First-principles data

| formula | system | functional | remark | result |
|---|---|---|---|---|
| amorphous mixed oxide of indium, gallium and zinc in the atomic proportions 2:3:1 | H atom (neighbours Ga at 1.54 Å (which has 3 O); nearest O at 2.24 and 2.62 Å) at an O vacancy with one H 3.0 Å away (charge 0; as H on metal; the missing O was bonded to 2 Ga and 1 Zn; the metals nearest to the vacant site are Zn at 2.1 Å, In at 2.1 Å, In at 2.5 Å, Ga at 3.2 Å and Ga at 3.6 Å) | HSE06 on r2SCAN geometries | a learned potential made the glass; this form is never the stable one in HSE06 | integrated s spin density within the atom's PAW sphere 0.001 electrons |
| amorphous InGaZnO4 | In atom (neighbours O at 2.09, 2.10, 2.12, 2.13 and 2.22 Å; nearest metal Zn at 2.91 Å; 5.07 Å from the defect) at an O vacancy holding one H (charge 0; as H on metal; the missing O was bonded to 1 Ga and 2 Zn; nearest metals Ga at 1.9 Å, Zn at 1.9 Å, Zn at 2.2 Å, Zn at 3.4 Å and Ga at 3.8 Å) | HSE06 on r2SCAN geometries | a learned potential made the glass; it may ionize in a larger cell; this form is never the stable one in HSE06 | integrated s spin density within the atom's PAW sphere 0.007 electrons; np↑ − np↓ within the atomic PAW sphere 0.003 electrons; d-orbital spin population in the atom's PAW sphere 0.001 electrons |
| non-crystalline Ga-Zn oxide of metal composition Ga:Zn = 5:1 | O atom (neighbours Ga at 1.87 Å (which has 4 O), Ga at 1.89 Å (5 O), Ga at 2.07 Å (5 O); 4.46 Å from the defect) at an O vacancy holding one H (charge 0; as H on metal; the missing O was bonded to 3 Ga; nearest metals Ga at 1.5 Å, Ga at 2.9 Å, Ga at 3.1 Å, Ga at 3.2 Å and Ga at 3.3 Å) | DFT (r2SCAN) | a learned potential made the glass; this form is never the stable one in HSE06 | integrated s spin density within the atom's PAW sphere 0.009 electrons; np↑ − np↓ within the atomic PAW sphere 0.066 electrons |